Relaxed structures from a DFT study of SiF3 adsorbed on Si-terminated IrSi(011) (axes b < a < c) precovered with 10.2 F per nm²

They can include metastable forms and reference structures, such as a clean host or a free molecule. Learned potentials proposed many of the starting structures, and made any amorphous part.

A slab (F19Ir48Si49), relaxed in rev-vdW-DF2 with the first 48 atoms held:
116
Lattice="13.176 0 0 -5.5698 11.9409 0 0 0 22.5" pbc="T T F"
Si 6.923 2.416 6
Si -0.296 2.818 6
Si 2.237 5.401 6
Si 8.194 5.803 6
Si -2.449 8.386 6
Si 3.507 8.788 6
Si 6.04 11.371 6
Si -1.179 11.774 6
Ir 0.398 0.6 6.788
Ir 4.62 2.107 6.788
Ir 8.888 3.585 6.788
Ir -0.066 5.092 6.788
Ir 4.201 6.571 6.788
Ir 8.423 8.078 6.788
Ir -0.485 9.556 6.788
Ir 3.737 11.063 6.788
Ir 6.696 0.194 7.05
Ir 10.963 1.672 7.05
Ir 2.009 3.179 7.05
Ir 6.277 4.657 7.05
Ir -2.677 6.164 7.05
Ir 1.59 7.643 7.05
Ir 5.812 9.15 7.05
Ir -3.096 10.628 7.05
Si 2.703 0.961 7.837
Si 8.66 1.364 7.837
Si 11.193 3.947 7.837
Si 3.973 4.349 7.837
Si 6.506 6.932 7.837
Si -0.713 7.334 7.837
Si 1.82 9.917 7.837
Si 7.777 10.319 7.837
Si 12.434 0.724 8.916
Si 5.215 1.126 8.916
Si 7.747 3.709 8.916
Si 0.528 4.111 8.916
Si 3.061 6.694 8.916
Si 9.018 7.096 8.916
Si -1.625 9.68 8.916
Si 4.331 10.082 8.916
Ir 10.131 0.415 9.704
Ir 1.222 1.894 9.704
Ir 5.444 3.401 9.704
Ir 9.712 4.879 9.704
Ir 0.758 6.386 9.704
Ir 5.025 7.864 9.704
Ir -3.929 9.371 9.704
Ir 0.339 10.849 9.704
Ir 2.796 4.478 9.829
Ir 7.491 1.476 9.89
Ir 11.777 2.953 9.94
Ir 7.101 5.938 9.907
Ir -1.871 7.482 9.91
Ir 2.445 8.893 9.868
Ir 6.612 10.442 9.856
Ir -2.229 11.93 9.895
Si 0.189 8.592 10.579
Si 2.591 11.21 10.648
Si -4.575 11.624 10.62
Si 3.517 2.298 10.697
Si 9.479 2.632 10.71
Si -1.097 5.264 10.686
Si 4.765 5.607 10.679
Si 7.301 8.233 10.676
Si 0.052 2.075 11.877
Si 6.062 2.302 11.934
Si 8.519 5.038 11.888
Si -3.436 8.406 11.919
Si 5.235 11.447 11.914
Si 3.913 7.832 12
Ir 1.58 7.218 12.233
Ir 5.833 9.196 12.338
Ir -3.024 10.694 12.306
Ir 6.248 4.585 12.389
Ir -2.61 6.125 12.377
Ir 6.716 0.007 12.455
Ir 2.074 3.074 12.459
Ir -1.014 8.758 12.568
Ir 3.262 10.118 12.562
Ir 7.597 11.786 12.65
Ir 4.156 1.071 12.714
Ir 8.402 2.767 12.737
Ir -0.482 4.276 12.67
Ir 7.87 7.309 12.688
Ir 10.97 1.719 12.831
Ir 3.856 5.68 12.794
Si 8.87 0.424 13.544
Si 1.211 9.209 13.482
Si -0.868 10.87 13.546
Si 1.883 0.939 13.567
Si 10.344 4.047 13.577
Si 1.569 5.179 13.579
Si -1.754 7.214 14.258
Si 7.104 8.926 14.269
Si 6.475 5.124 14.678
F 8.237 9.917 14.825
Si 4.705 1.871 14.859
F 7.743 6.149 14.902
F 4.351 3.437 14.999
F 8.83 0.202 15.129
Si 11.588 1.499 15.098
F 6.276 1.679 15.11
F 1.353 9.136 15.076
F 1.73 0.891 15.154
F 10.232 4.305 15.159
F 1.685 5.185 15.177
F -0.668 6.58 15.231
F -2.781 7.933 15.247
F -0.881 10.791 15.153
F 5.226 5.957 15.26
F 12.057 0.005 15.439
F -0.369 2.493 15.394
F 6.333 8.492 15.588
F 6.864 4.046 15.777
F 4.045 1.243 16.151
F 10.515 1.855 16.207

A slab (F19Ir48Si49), relaxed in rev-vdW-DF2 with the first 48 atoms held:
116
Lattice="13.176 0 0 -5.5698 11.9409 0 0 0 22.5" pbc="T T F"
Si 6.923 2.416 6
Si -0.296 2.818 6
Si 2.237 5.401 6
Si 8.194 5.803 6
Si -2.449 8.386 6
Si 3.507 8.788 6
Si 6.04 11.371 6
Si -1.179 11.774 6
Ir 0.398 0.6 6.788
Ir 4.62 2.107 6.788
Ir 8.888 3.585 6.788
Ir -0.066 5.092 6.788
Ir 4.201 6.571 6.788
Ir 8.423 8.078 6.788
Ir -0.485 9.556 6.788
Ir 3.737 11.063 6.788
Ir 6.696 0.194 7.05
Ir 10.963 1.672 7.05
Ir 2.009 3.179 7.05
Ir 6.277 4.657 7.05
Ir -2.677 6.164 7.05
Ir 1.59 7.643 7.05
Ir 5.812 9.15 7.05
Ir -3.096 10.628 7.05
Si 2.703 0.961 7.837
Si 8.66 1.364 7.837
Si 11.193 3.947 7.837
Si 3.973 4.349 7.837
Si 6.506 6.932 7.837
Si -0.713 7.334 7.837
Si 1.82 9.917 7.837
Si 7.777 10.319 7.837
Si 12.434 0.724 8.916
Si 5.215 1.126 8.916
Si 7.747 3.709 8.916
Si 0.528 4.111 8.916
Si 3.061 6.694 8.916
Si 9.018 7.096 8.916
Si -1.625 9.68 8.916
Si 4.331 10.082 8.916
Ir 10.131 0.415 9.704
Ir 1.222 1.894 9.704
Ir 5.444 3.401 9.704
Ir 9.712 4.879 9.704
Ir 0.758 6.386 9.704
Ir 5.025 7.864 9.704
Ir -3.929 9.371 9.704
Ir 0.339 10.849 9.704
Ir 2.431 8.896 9.833
Ir 7.505 1.456 9.87
Ir 7.112 5.915 9.867
Ir -1.921 7.432 9.923
Ir 6.609 10.43 9.926
Ir -2.283 11.886 9.914
Ir 11.793 2.963 9.99
Ir 2.84 4.543 9.961
Si 7.35 8.208 10.559
Si 0.104 8.623 10.591
Si 2.642 11.169 10.621
Si 3.506 2.271 10.656
Si 9.456 2.698 10.701
Si -1.239 5.305 10.738
Si 4.868 5.663 10.711
Si -4.554 11.572 10.698
Si 6.055 2.277 11.753
Si -0.898 10.829 11.837
Si 0.003 1.946 11.853
Si -3.44 8.25 11.944
Si 5.26 11.138 11.912
Si 1.326 5.387 11.99
Ir 5.398 8.714 12.126
Ir 6.728 0.062 12.325
Ir 2.013 3.058 12.347
Ir 1.591 7.728 12.339
Ir -3.202 10.571 12.548
Ir 4.111 1.118 12.595
Ir -0.634 4.101 12.591
Ir 6.005 4.484 12.611
Ir 10.344 5.949 12.589
Ir 7.655 7.295 12.599
Ir -1.004 8.658 12.579
Ir 10.831 1.52 12.727
Ir 8.274 2.723 12.688
Ir 3.639 5.915 12.659
Ir 3.202 10.235 12.697
Ir 7.531 11.763 12.699
Si 8.174 5.072 13.404
Si 10.304 3.718 13.536
Si 0.857 9.817 13.528
Si 8.771 0.499 13.621
Si 1.925 0.915 13.588
Si 3.58 8.036 13.605
Si 4.84 2.816 14.048
Si 5.232 5.767 14.412
F 7.509 9.488 14.48
Si -4.062 9.754 14.586
Si -1.812 6.308 14.686
F -0.515 5.294 14.798
F 6.158 7.064 14.753
F 3.586 3.395 14.883
F -1.033 7.718 14.894
Si 11.615 1.297 14.976
F 8.09 5.187 15.02
F 10.366 3.73 15.147
F -3.58 8.294 15.052
F 0.795 9.936 15.122
F 8.504 0.466 15.195
F 1.945 1.144 15.165
F -0.4 2.369 15.235
F 5.879 2.353 15.175
F 3.613 8.187 15.207
F 6.698 11.786 15.241
F 4.89 5.302 15.886
F -3.844 10.613 15.902
F -2.567 6.123 16.061
F 10.641 1.418 16.218

A slab (F19Ir48Si49), relaxed in rev-vdW-DF2 with the first 48 atoms held:
116
Lattice="13.176 0 0 -5.5698 11.9409 0 0 0 22.5" pbc="T T F"
Si 6.923 2.416 6
Si -0.296 2.818 6
Si 2.237 5.401 6
Si 8.194 5.803 6
Si -2.449 8.386 6
Si 3.507 8.788 6
Si 6.04 11.371 6
Si -1.179 11.774 6
Ir 0.398 0.6 6.788
Ir 4.62 2.107 6.788
Ir 8.888 3.585 6.788
Ir -0.066 5.092 6.788
Ir 4.201 6.571 6.788
Ir 8.423 8.078 6.788
Ir -0.485 9.556 6.788
Ir 3.737 11.063 6.788
Ir 6.696 0.194 7.05
Ir 10.963 1.672 7.05
Ir 2.009 3.179 7.05
Ir 6.277 4.657 7.05
Ir -2.677 6.164 7.05
Ir 1.59 7.643 7.05
Ir 5.812 9.15 7.05
Ir -3.096 10.628 7.05
Si 2.703 0.961 7.837
Si 8.66 1.364 7.837
Si 11.193 3.947 7.837
Si 3.973 4.349 7.837
Si 6.506 6.932 7.837
Si -0.713 7.334 7.837
Si 1.82 9.917 7.837
Si 7.777 10.319 7.837
Si 12.434 0.724 8.916
Si 5.215 1.126 8.916
Si 7.747 3.709 8.916
Si 0.528 4.111 8.916
Si 3.061 6.694 8.916
Si 9.018 7.096 8.916
Si -1.625 9.68 8.916
Si 4.331 10.082 8.916
Ir 10.131 0.415 9.704
Ir 1.222 1.894 9.704
Ir 5.444 3.401 9.704
Ir 9.712 4.879 9.704
Ir 0.758 6.386 9.704
Ir 5.025 7.864 9.704
Ir -3.929 9.371 9.704
Ir 0.339 10.849 9.704
Ir 2.806 4.478 9.826
Ir 7.503 1.493 9.897
Ir 11.775 2.952 9.938
Ir 7.09 5.932 9.887
Ir -1.848 7.494 9.928
Ir 2.445 8.89 9.882
Ir 6.629 10.456 9.875
Ir -2.236 11.915 9.885
Si 0.182 8.617 10.627
Si 2.588 11.218 10.644
Si 3.538 2.268 10.704
Si 9.482 2.649 10.726
Si -1.081 5.25 10.688
Si 4.749 5.608 10.707
Si 7.316 8.222 10.667
Si -4.549 11.612 10.716
Si -3.349 8.393 11.832
Si 0.078 2.207 11.885
Si 6.04 2.349 11.937
Si 8.536 5.103 11.899
Si 3.911 7.922 11.945
Si 5.238 11.499 11.899
Ir 1.597 7.161 12.201
Ir 6.789 0.114 12.406
Ir 6.268 4.642 12.402
Ir -2.565 6.144 12.379
Ir 5.897 9.267 12.372
Ir 2.125 3.129 12.458
Ir -3.126 10.651 12.52
Ir 3.286 10.185 12.58
Ir 4.169 0.997 12.739
Ir 8.411 2.816 12.748
Ir -0.423 4.375 12.716
Ir 7.921 7.415 12.699
Ir -0.937 8.958 12.668
Ir 7.527 11.84 12.741
Ir 11.01 1.79 12.837
Ir 3.918 5.814 12.847
Si 8.909 0.499 13.548
Si 1.307 9.087 13.538
Si 1.896 1.024 13.58
Si 10.349 4.089 13.587
Si 1.656 5.207 13.623
Si 8.093 9.611 13.604
Si -1.084 10.884 14.049
Si -1.697 7.292 14.222
Si 6.375 5.312 14.668
Si 4.768 1.913 14.822
F 0.389 11.196 14.767
F 7.474 6.511 14.894
F 6.364 1.973 14.986
F 4.246 3.424 15.002
F 8.828 0.301 15.134
Si 11.641 1.589 15.108
F 1.529 8.849 15.104
F 1.783 1.103 15.173
F 10.207 4.348 15.166
F 1.75 5.215 15.22
F 5.019 6.032 15.201
F -0.595 6.659 15.185
F -2.786 7.872 15.234
F 8.122 9.64 15.198
F -0.362 2.636 15.404
F -1.909 10.587 15.393
F 12.181 0.117 15.45
F 6.816 4.326 15.828
F 4.285 1.182 16.143
F 10.557 1.892 16.221

A slab (F19Ir48Si49), relaxed in rev-vdW-DF2 with the first 48 atoms held:
116
Lattice="13.176 0 0 -5.5698 11.9409 0 0 0 22.5" pbc="T T F"
Si 6.923 2.416 6
Si -0.296 2.818 6
Si 2.237 5.401 6
Si 8.194 5.803 6
Si -2.449 8.386 6
Si 3.507 8.788 6
Si 6.04 11.371 6
Si -1.179 11.774 6
Ir 0.398 0.6 6.788
Ir 4.62 2.107 6.788
Ir 8.888 3.585 6.788
Ir -0.066 5.092 6.788
Ir 4.201 6.571 6.788
Ir 8.423 8.078 6.788
Ir -0.485 9.556 6.788
Ir 3.737 11.063 6.788
Ir 6.696 0.194 7.05
Ir 10.963 1.672 7.05
Ir 2.009 3.179 7.05
Ir 6.277 4.657 7.05
Ir -2.677 6.164 7.05
Ir 1.59 7.643 7.05
Ir 5.812 9.15 7.05
Ir -3.096 10.628 7.05
Si 2.703 0.961 7.837
Si 8.66 1.364 7.837
Si 11.193 3.947 7.837
Si 3.973 4.349 7.837
Si 6.506 6.932 7.837
Si -0.713 7.334 7.837
Si 1.82 9.917 7.837
Si 7.777 10.319 7.837
Si 12.434 0.724 8.916
Si 5.215 1.126 8.916
Si 7.747 3.709 8.916
Si 0.528 4.111 8.916
Si 3.061 6.694 8.916
Si 9.018 7.096 8.916
Si -1.625 9.68 8.916
Si 4.331 10.082 8.916
Ir 10.131 0.415 9.704
Ir 1.222 1.894 9.704
Ir 5.444 3.401 9.704
Ir 9.712 4.879 9.704
Ir 0.758 6.386 9.704
Ir 5.025 7.864 9.704
Ir -3.929 9.371 9.704
Ir 0.339 10.849 9.704
Ir 7.485 1.448 9.853
Ir 2.45 8.906 9.858
Ir 6.599 10.44 9.919
Ir -2.285 11.877 9.905
Ir 11.79 2.953 9.963
Ir 2.834 4.527 9.96
Ir 7.107 5.95 10.006
Ir -1.873 7.46 9.98
Si 9.484 2.629 10.641
Si 0.169 8.632 10.565
Si 2.634 11.189 10.641
Si 3.499 2.265 10.657
Si -1.161 5.264 10.722
Si 4.818 5.682 10.748
Si 7.314 8.281 10.672
Si -4.562 11.578 10.675
Si 5.992 2.265 11.749
Si -0.901 10.801 11.816
Si 0.008 1.926 11.864
Si 8.405 4.974 11.904
Si -3.4 8.221 11.864
Si 5.19 11.14 11.942
Si 1.335 5.305 12.026
Ir 5.372 8.74 12.176
Ir 1.547 7.625 12.277
Ir 6.693 0.061 12.351
Ir 2.019 2.992 12.376
Ir -2.634 5.958 12.549
Ir -1.041 8.544 12.492
Ir -3.207 10.538 12.5
Ir 4.088 1.091 12.589
Ir 8.234 2.647 12.569
Ir -0.631 4.067 12.612
Ir 6.033 4.492 12.557
Ir 7.791 7.166 12.581
Ir 10.858 1.58 12.694
Ir 3.649 5.856 12.736
Ir 3.106 10.101 12.699
Ir 7.503 11.715 12.671
Si 8.877 0.44 13.5
Si 10.105 3.784 13.515
Si 1.896 0.847 13.605
Si 3.546 7.971 13.663
Si 4.838 2.808 14.024
Si 1.2 10.465 14.115
F -0.143 9.499 14.314
Si 5.334 5.684 14.422
F 8.31 8.388 14.483
Si -3.826 9.689 14.592
Si -1.748 6.109 14.753
F 6.246 6.959 14.817
Si 11.587 1.275 14.936
F 3.577 3.361 14.872
F -0.551 7.162 14.928
F 8.792 0.505 15.1
F 5.876 2.321 15.145
F 9.736 3.929 15.074
F 2.136 0.904 15.186
F -0.185 2.014 15.18
F -0.954 4.769 15.227
F 6.205 11.643 15.221
F 3.566 8.039 15.274
F -2.584 9.092 15.396
F -4.619 10.542 15.67
F 1.44 10.685 15.668
F 5.004 5.16 15.886
F -2.804 6.434 15.89
F 10.735 1.799 16.162

A slab (F16Ir48Si48), relaxed in rev-vdW-DF2 with the first 48 atoms held:
112
Lattice="13.176 0 0 -5.5698 11.9409 0 0 0 22.5" pbc="T T F"
Si 6.923 2.416 6
Si -0.296 2.818 6
Si 2.237 5.401 6
Si 8.194 5.803 6
Si -2.449 8.386 6
Si 3.507 8.788 6
Si 6.04 11.371 6
Si -1.179 11.774 6
Ir 0.398 0.6 6.788
Ir 4.62 2.107 6.788
Ir 8.888 3.585 6.788
Ir -0.066 5.092 6.788
Ir 4.201 6.571 6.788
Ir 8.423 8.078 6.788
Ir -0.485 9.556 6.788
Ir 3.737 11.063 6.788
Ir 6.696 0.194 7.05
Ir 10.963 1.672 7.05
Ir 2.009 3.179 7.05
Ir 6.277 4.657 7.05
Ir -2.677 6.164 7.05
Ir 1.59 7.643 7.05
Ir 5.812 9.15 7.05
Ir -3.096 10.628 7.05
Si 2.703 0.961 7.837
Si 8.66 1.364 7.837
Si 11.193 3.947 7.837
Si 3.973 4.349 7.837
Si 6.506 6.932 7.837
Si -0.713 7.334 7.837
Si 1.82 9.917 7.837
Si 7.777 10.319 7.837
Si 12.434 0.724 8.916
Si 5.215 1.126 8.916
Si 7.747 3.709 8.916
Si 0.528 4.111 8.916
Si 3.061 6.694 8.916
Si 9.018 7.096 8.916
Si -1.625 9.68 8.916
Si 4.331 10.082 8.916
Ir 10.131 0.415 9.704
Ir 1.222 1.894 9.704
Ir 5.444 3.401 9.704
Ir 9.712 4.879 9.704
Ir 0.758 6.386 9.704
Ir 5.025 7.864 9.704
Ir -3.929 9.371 9.704
Ir 0.339 10.849 9.704
Ir 2.434 8.905 9.84
Ir 7.501 1.454 9.883
Ir -1.369 2.976 9.897
Ir 7.114 5.921 9.87
Ir -1.922 7.424 9.946
Ir 6.603 10.425 9.922
Ir -2.276 11.892 9.919
Ir 2.844 4.548 9.962
Si 9.464 2.708 10.648
Si 7.355 8.209 10.595
Si 0.103 8.625 10.595
Si 3.505 2.273 10.673
Si 4.873 5.662 10.719
Si 2.639 11.165 10.66
Si -4.552 11.573 10.675
Si -1.236 5.285 10.761
Si 6.054 2.266 11.763
Si 0.027 1.954 11.855
Si -0.878 10.85 11.852
Si 1.297 5.415 12.033
Si -3.406 8.209 11.95
Si 5.279 11.168 11.969
Ir 5.407 8.733 12.125
Ir 10.818 1.621 12.319
Ir 1.61 7.758 12.345
Ir 6.757 0.068 12.399
Ir 2.027 3.093 12.363
Ir -3.209 10.561 12.537
Ir 4.105 1.119 12.626
Ir -0.619 4.09 12.616
Ir 6.001 4.474 12.634
Ir 10.279 5.838 12.635
Ir 7.695 7.283 12.631
Ir -0.989 8.677 12.594
Ir 8.29 2.743 12.65
Ir 3.638 5.924 12.662
Ir 7.532 11.753 12.659
Ir 3.233 10.273 12.754
Si 8.173 5.018 13.471
Si 8.959 0.577 13.575
Si 1.881 0.958 13.565
Si 10.398 3.561 13.64
Si 3.602 8.048 13.612
Si 0.87 9.815 13.565
Si 4.866 2.799 14.082
Si 5.227 5.777 14.417
Si -2.014 6.382 14.729
Si -4.017 9.928 14.661
F 6.179 7.06 14.758
F -1.57 7.949 14.879
F 8.844 8.36 14.919
F 3.63 3.345 14.961
F -0.605 5.635 15.007
F 7.682 10.543 14.987
F 8.054 5.066 15.084
F 9.036 0.625 15.172
F 1.728 1.117 15.153
F 5.932 2.324 15.181
F 10.488 3.466 15.236
F 3.628 8.179 15.217
F 0.812 9.889 15.163
F 4.862 5.335 15.893
F -3.088 10.344 15.881
F -2.865 6.157 16.044
